TaMo2C in P63/mmc | PBEsol (remark: without LO-TO splitting) | ω<sub>max</sub>(Γ) 676 1/cm
RhCu in R-3m | MS2 | density of electronic states g(E) within roughly 0.2 eV on either side of the Fermi level 1.210 states/eV per atom | average electron speed at the Fermi level 3.818 10⁵ m/s
Br<sub>4</sub>Cu<sub>2</sub>Zn in P-42m, no. 111 | PET-OMat-S (machine-learned potential) | lowest zone-centre optic mode frequency (negative when imaginary) 44.87 1/cm
Ge<sub>2</sub>Ti<sub>2</sub>VZr in P-4m2, no. 115 | r²SCAN | density of electronic states g(E) within roughly 0.2 eV on either side of the Fermi level 0.859 states/eV per atom
GaSc<sub>3</sub>Zn<sub>2</sub> in P-3m1, no. 164, biaxial ε<sub>∥</sub> = +1.6%, (0001) plane | r²SCAN | unit cell dimension a 4.786 Å | c lattice constant 5.749 Å | mass per unit volume 4.882 g/cm3 | mean NN distance 2.832 Å | shortest Zn–X distance (X in the first shell) 2.811 Å | longest Zn bond length in the first coordination shell 3.407 Å
Sn3GeSi6 in R3m | PET-MAD-S 1.6+D3(BJ) (machine-learned potential) | bulk modulus B<sub>0</sub> 64 GPa
CaNi<sub>2</sub>SrZn in Imm2, no. 44 | AM05 | V/N 20 Å^3/atom
F<sub>6</sub>NiPt in R-3, no. 148, biaxial ε<sub>∥</sub> = -1.5%, (10-10) plane | PBEsol | lowest zone-centre optic mode frequency (negative when imaginary) 158.1 1/cm
Cu<sub>2</sub>SiY in P6<sub>3</sub>/mmc, no. 194 | OFR2 | formation energy -0.5 eV/atom
Na3LuBr6 in R3, on the lattice of Na3LuCl6 | r²SCAN | lowest zone-centre optic mode frequency (negative when imaginary) 55.87 1/cm
Ga2PSb in R3m, on the lattice of In2PSb | r²SCAN | lowest zone-centre optic mode frequency (negative when imaginary) 45.29 1/cm
CdI2-type NiO<sub>2</sub> | HSE06+D3 | lowest zone-centre optic mode frequency (negative when imaginary) 575.5 1/cm
Se<sub>4</sub>Te<sub>4</sub>WZr<sub>3</sub> in P3m1, no. 156, same cell size and shape as WMo<sub>3</sub>Se<sub>4</sub>Te<sub>4</sub> | r2SCAN+rVV10 | mean NN distance 2.737 Å | ⟨d<sub>NN</sub>⟩ (Zr site, 6-fold coordination) 2.802 Å
Ga<sub>2</sub>Mg<sub>2</sub>S<sub>2</sub>Se<sub>3</sub> in P-3m1, no. 164 | PET-OMat-S+D3(BJ) (machine-learned potential) (remark: without LO-TO splitting) | ω<sub>max</sub>(Γ) 446 1/cm
In<sub>2</sub>LiPS<sub>2</sub> in I-4m2, no. 119 | GAM | formation energy -0.6 eV/atom
rock-salt BrNa | r²SCAN | mean phonon thermal conductivity κ<sub>ph</sub> at a temperature of 300 K 3.281 W/mK | average lattice thermal conductivity of the isotopically pure crystal at 300 K 3.303 W/mK [observed: thermal conductivity 2.5 W/(m K) (273 K, sample pressed at 8000 atm)]
Rh5CuAl4 in P4/mmm | PBEsol | elastic stiffness constant C<sub>33</sub> 326.8 GPa | elastic stiffness constant C<sub>44</sub> 121.0 GPa | ν<sub>VRH</sub> 0.283 | longitudinal acoustic velocity (polycrystalline average) 6.375 km s⁻¹ | v<sub>t</sub> (polycrystal) 3.505 km s⁻¹ | elastic-constant Debye temperature T<sub>D</sub> 494.6 K
IKO<sub>6</sub>Sr<sub>2</sub> in R-3, no. 148, +1.5% (11-20) biaxial strain, out-of-plane dimension fixed | r2SCAN+D3(BJ) | computed E<sub>g</sub> 3.4 eV
Au<sub>3</sub>PdSc<sub>2</sub> in P4mm, no. 99 | r²SCAN | V/N 18 Å^3/atom
In<sub>4</sub>SSb<sub>4</sub>Zn in R3m, no. 160 | optB88-vdW (remark: doubtful: it includes the strain energy of another functional's geometry) | formation energy -0.2 eV/atom
ordered Cd<sub>0.6</sub>Hg<sub>0.4</sub>S in I-4m2, no. 119 | PBEsol | lowest zone-centre optic mode frequency (negative when imaginary) 25.83 1/cm | mean phonon thermal conductivity κ<sub>ph</sub> at a temperature of 300 K 2.083 W/mK | lattice thermal conductivity κ<sub>⊥</sub> (normal to c) at 300 K 2.411 W/mK | average lattice thermal conductivity of the isotopically pure crystal at 300 K 2.111 W/mK
Rh2ZnSi in P4/mmm | AM05 | V/N 13 Å^3/atom
AuCu<sub>3</sub>Pd<sub>2</sub> in P4/mmm, no. 123 | WC | density of electronic states g(E) within roughly 0.2 eV on either side of the Fermi level 0.283 states/eV per atom
Br<sub>4</sub>Cs<sub>2</sub>I<sub>2</sub>Te in I4/mmm, no. 139 | PBEsol (remark: without LO-TO splitting) | ω<sub>max</sub>(Γ) 188 1/cm